Calculated properties

compound & case & method & summed IAO partial charge of the outer waters [e] \\
\hline
aqueous [Fe(C2H3N3)2(OH)(H2O)3]²⁺ ion & octahedral, sextet, ligand bound by 2 ring N, protonated at ring N ×2; ligand, in any protonation state: 1,2,4-triazole & ωB97M-V/SMD//B3LYP-D4 with 12 explicit outer waters & 0.54 \\
aqueous [NbO(C2H4NO2)(C2H5NO2)(OH)2] & octahedral, singlet, ligand bound by 1 amine N and 2 carboxyl O, protonated at amine N; ligand, in any protonation state: glycinate & ωB97M-V/SMD//B3LYP-D4 with 12 explicit outer waters & -0.10 \\
aqueous [Ce(SO4)(H2O)7]²⁺ ion & tricapped trigonal prismatic, singlet, ligand bound by 2 sulfuryl O; ligand, in any protonation state: sulfate & ωB97M-V/SMD//B3LYP-D4 with 12 explicit outer waters & 0.68 \\
[Hf(C5H7NO4)(OH)2(H2O)2](aq) & pentagonal bipyramidal, singlet, ligand bound by 1 amine N and 2 carboxyl O; ligand, in any protonation state: L-glutamate & ωB97M-V/SMD//B3LYP-D4 with 12 explicit outer waters & -0.11 \\
[As(C4H2O6)(OH)3]2− in water & octahedral, singlet, ligand bound by 2 alcohol O and 1 carboxyl O; ligand, in any protonation state: L-tartrate & ωB97M-V/SMD//B3LYP-D4 with 12 explicit outer waters & -0.49 \\
[Ta(HPO4)(H2PO4)(OH)3]- in aqueous media & octahedral, singlet, ligand bound by 3 phosphoryl O, protonated at phosphoryl O ×3; ligand, in any protonation state: phosphate & ωB97M-V/SMD//B3LYP-D4 with 12 explicit outer waters & 0.00 \\